Computed values

According to HSE06 + spin-orbit coupling, p-type conduction in La3 N2 Sb1 in No. 59 has a highest power factor over relaxation time (300 K) of 5.8 ×10¹⁰ W/(m K² s), a highest power factor over relaxation time (600 K) of 16 ×10¹⁰ W/(m K² s) and a highest power factor over relaxation time (900 K) of 24 ×10¹⁰ W/(m K² s).
At the r²SCAN+rVV10 level, Cu2ZnGeTe4 in I-4 shows a rms displacement at 298 K (Cu, c) of 0.124 Å, a rms displacement at 298 K (Cu, perpendicular to c) of 0.125 Å, a rms displacement at 298 K (Zn, c) of 0.121 Å, a rms displacement at 298 K (Zn, perpendicular to c) of 0.122 Å, a rms displacement at 298 K (Ge, c) of 0.099 Å and a rms displacement at 298 K (Ge, perpendicular to c) of 0.101 Å.
According to r2SCAN meta-GGA, Ge1 O6 Te2 in No. 14 has a rms displacement at 298 K (O, a) of 0.096 Å, a rms displacement at 298 K (O, b) of 0.103 Å and a rms displacement at 298 K (O, c) of 0.104 Å.
According to PBEsol+U, brannerite-type CoV₂O₆ has an electronic permittivity of 6.43, an ionic permittivity of 10.5, a refractive index of 2.54, a birefringence of 0.241, a reflectance below the gap of 0.189 and an electronic polarisability of 15.1 Å³ per formula unit.
According to r2SCAN meta-GGA, Ba1 Ga4 O7 in No. 31 (T/K = 600) has a frequency below which heat is carried in 100 nm grains (50%) of 69 cm-1 and a frequency below which heat is carried in 100 nm grains (90%) of 366 cm-1.
According to r2SCAN meta-GGA, Ba1 O6 Rh1 Sb1 in No. 149 (T/K = 600) has a median speed (heat carriers along the worst direction) of 1.7 km/s and a median lifetime (heat carriers along the worst direction) of 5.4 ps.
According to r²SCAN+U, 6H-BaCrO₃ (remark: has imaginary modes; without LO-TO splitting) has a highest zone-center phonon of 724 cm-1.
At the HSE06 + spin-orbit coupling level, n-type conduction in beta-BaP₂O₆ shows a Seebeck coefficient at 300 K (doping 1e+18 per cm³) of -399 μV/K, a Seebeck coefficient at 300 K (doping 1e+19 per cm³) of -209 μV/K and a Seebeck coefficient at 300 K (doping 1e+20 per cm³) of -67 μV/K.
According to r2SCAN meta-GGA, B2 Co2 La1 in No. 139 has a highest mode slope of 4.2 cm-1/GPa, a highest mode Gruneisen parameter of 0.97, a least Gruneisen parameter of modes from 50 cm-1 of 0.63 and a bulk modulus of 141 GPa.
At the HSE06 + spin-orbit coupling level, electrons in BaAl(BO3)F2 in P-62c shows a Seebeck coefficient at 300 K (doping 1e+18 per cm³) of -392 μV/K, a Seebeck coefficient at 300 K (doping 1e+19 per cm³) of -202 μV/K and a Seebeck coefficient at 300 K (doping 1e+20 per cm³) of -60 μV/K.
At the r2SCAN meta-GGA level, 27R-SiC in No. 160 (T/K = 300) shows a cubic forces at classical thermal displacements percent of harmonic of 10, a four phonon percent of heat carrying phonons scattering of 1 and a tunnelling percent of conductivity of 0.00.
According to r2SCAN meta-GGA, Bi1 Nb1 O6 Sr1 in No. 163 has a highest polar longitudinal frequency of 644 cm-1.
At the r2SCAN meta-GGA level, Ba2 Nb1 O6 Zr1 in No. 225 shows a plasma energy of 3.4 eV, a root mean square Fermi speed of 0.53 ×10⁶ m/s, a states of both spins at Fermi level of 0.23 per eV per atom, an electron phonon coupling lambda of 0.19, a transport electron phonon coupling of 0.22 and a phonon energy below which half of the transport coupling lies of 43 meV.
At the r²SCAN + spin-orbit coupling level, n-type conduction in K1 Tl1 in No. 194 (remark: The undoped crystal's own electrons and holes change the coefficient by 10 μV/K or more up to 10¹⁹ per cm³ at 300 K, up to 10²⁰ at 600 K and up to 10²⁰ at 900 K, and the second set's often at heavier doping and lower temperature too. Those values, of which some even have their sign reversed, hang on the overlap, and on giving electrons and holes the same relaxation time. r2SCAN can close a real gap. HSE06 gives these bands no gap) shows a Seebeck coefficient at 300 K (doping 1e+18 per cm³) of 20 μV/K, a Seebeck coefficient at 300 K (doping 1e+19 per cm³) of -18 μV/K, a Seebeck coefficient at 300 K (doping 1e+20 per cm³) of -78 μV/K and a Seebeck coefficient at 300 K (doping 1e+21 per cm³) of -63 μV/K.
According to r2SCAN meta-GGA, Sr2PdSn2O8 in C2/m (at 300 K) has a lattice thermal conductivity within one 100 nm grain (a) of 4.1 W/(m K), a lattice thermal conductivity within one 100 nm grain (b) of 6.4 W/(m K) and a lattice thermal conductivity within one 100 nm grain (c) of 6.2 W/(m K).
According to HSE06 + spin-orbit coupling, p-type conduction in Cd1 Hg1 Te2 in No. 122 has a highest power factor over relaxation time (300 K) of 5.1 ×10¹⁰ W/(m K² s), a highest power factor over relaxation time (600 K) of 14 ×10¹⁰ W/(m K² s) and a highest power factor over relaxation time (900 K) of 28 ×10¹⁰ W/(m K² s).